Simulation summary

At the r2SCAN+rVV10 level, polar orthorhombic (Pca21) HfO2 with La on 6.25% of the cation sites and compensating vacancies on 1.56% of the O sites (clamped to the polar phase's (111) plane at +2% biaxial strain, in its own lowest orientation, one quasi-random Hf30La2O63 cell) (remark: not checked against measurements) shows a ΔE relative to the polar Pca2_1 film of 0.0 meV per formula unit.

According to transition-state theory on HSE06-D3(BJ)//r2SCAN+rVV10, the reaction Sn-O-H* + InMe3 → Sn-O-InMe2* + CH4 (next cycle's ligand exchange; following O-H* + SnCl4 → O-SnCl3* + HCl and then O-SnCl3* + H2O → O-SnCl2(OH)* + HCl and then O-SnCl2(OH)* + H2O → O-SnCl(OH)2* + HCl and then O-SnCl(OH)2* + H2O → O-Sn(OH)3* + HCl; the grafted Sn is bonded to one O and one OH of the surface) on (101) surface of α-cristobalite SiO<sub>2</sub> with 4.9 Q³ silanols per nm² (cell area 1.63 nm²) (remark: r2SCAN+rVV10 missed its lab check on barriers; other bonds change too; the starting surface has a lower form) has a log10 of the rate constant (s⁻¹) for reaction from the adsorbed state at 300 °C of 6.9 and a log10 of the rate constant (s⁻¹) for reaction from the adsorbed state at 400 °C of 7.6.